First-principles data

BaIrIn4 (No. 51) by r2SCAN => modulus of rigidity (G) 32 GPa, Young's modulus E 81 GPa
corundum-type Ti2O3 (R-3c) by r2SCAN => modulus of rigidity (G) 97 GPa, Young's modulus E 255 GPa [lab value: shear modulus = 93.92 GPa (α-Al2O3 type, 300 K, Hill average of single-crystal constants, ultrasonic pulse)]